Simulation summary

Within SCAN, Hf3CN2 in C2/m, #12 (39% unlike-species pairs, C2/m ordering) (remark: doubtful: it includes the strain energy of another functional's geometry) is found to have a relative energy taking the C2/m atomic ordering with 44% unlike-species pairs as zero of 6.762 meV/atom.
HfNb2C3 in C2/m (C2/m order with 39% unlike pairs) was studied in r2SCAN meta-GGA (remark: doubtful: it includes the strain energy of another functional's geometry), where its relative energy taking the C2/m atomic ordering with 44% unlike-species pairs as zero equals 4.663 meV/atom.